Crystal & Space group & System & Method & Remark & Result \\
\hline
monoclinic Sn2Cu2AgAu2Pd & #6 & - & WC & - & calculated electronic band gap 0.00 eV \\
orthorhombic NbAlO4 & #36 & - & LDA & doubtful & hole effective mass mh* harmonically averaged over directions 1.432 mₑ \\
Ru2Cu3Al5 & C2/m & (110) surface, 7.9 Å film & BLYP & doubtful: it includes the strain energy of another functional's geometry & specific surface energy 1.20 J/m^2 \\
monoclinic MgCd6SeTe6 & #8 & In(Cd) (site 4 of 6), 8.33% In substitution & GGA-PBE & - & calculated maximum bandgap in the neighbourhood of the Fermi energy 0.436 eV; calculated E_LUMO − E_HOMO 0.000 eV \\